Calculated properties

[scalar-relativistic PBE0] isolated neutral K–Ir diatomic system, lowest-lying state found, classical elastic scattering, repulsive part of the interaction, vs. relative kinetic energy (remark: not checked against measurements): σ_m at 100 eV = 4.14 Å², σ_m at 300 eV = 2.65 Å², σ_m at 1000 eV = 1.48 Å², σ_m at 3000 eV = 0.772 Å²
[scalar-relativistic MP2] isolated neutral Be–Cl diatomic system, lowest-lying state found, classical elastic scattering, repulsive part of the interaction, vs. relative kinetic energy (remark: not checked against measurements): σ_m at 100 eV = 1.81 Å², σ_m at 300 eV = 0.839 Å², σ_m at 1000 eV = 0.326 Å², σ_m at 3000 eV = 0.111 Å²